Calculated properties

1. NaLi3H4 (Pmmm): SevenNet-0+D3(BJ) (machine-learned potential) (remark: without LO-TO splitting) top optical phonon 1212 cm-1
2. GeSnS2Se2, two-dimensional crystal: PBE electron affinity 5.56 eV
3. ZnTe: PBE+D3(BJ) computed band gap 1.28 eV; vs expt.: band gap = 2.26 eV (cubic, 300 K)
4. In2AlP2As (Imm2): HSE06@PBE computed smallest direct gap 1.938 eV
5. RhCuAl2 (P4/mmm): RPBE (remark: doubtful: it includes the strain energy of another functional's geometry) energy of formation -0.61 eV/atom
6. RhPt2Ni (P3m1): r2SCAN net moment 0.73 μB/atom
7. CuCoAl2 (P4/mmm, no. 123), +1.6% [110] uniaxial strain: MACE-MPA-0 (machine-learned potential) volume 12.4 Å³/atom
8. Cu2Ni2Co (R3m, no. 160), (0001) in-plane biaxial strain of -1.5%: r2SCAN net moment 0.59 μB/atom
9. FeMnTa (Amm2, no. 38), -3% [100] uniaxial strain: PBEsol longest distance from Mn to its first shell of neighbours 2.463 Å, mean transverse strain 0.915 %
10. ZnRe (Pm-3m, no. 221): PBEsol density of states within about 0.2 eV of the Fermi level 0.821 states/eV per atom, mean Fermi velocity 5.776 10⁵ m/s
11. diamond-cubic Ge (Fd-3m), at 8 GPa: PBEsol shear modulus (Hill average) 52.91 GPa, Young's modulus (Hill average) 135.9 GPa, elastic constant C11 154.3 GPa, elastic constant C12 80.58 GPa, elastic constant C44 67.43 GPa; vs expt.: Ge (Fd-3m) at ambient pressure: shear modulus = 54.8 GPa, Young's modulus = 130 GPa, C11 = 128.35 GPa (single crystal, 298 K), C44 = 67.1 GPa (single crystal, 298 K); Ge (diamond, Fd-3m) at ambient pressure: C12 = 48.3 GPa (300 K)
12. NaAgHI (P4mm, no. 99), constrained to the KNaHI lattice: HSE06@PBE computed smallest direct gap 2.682 eV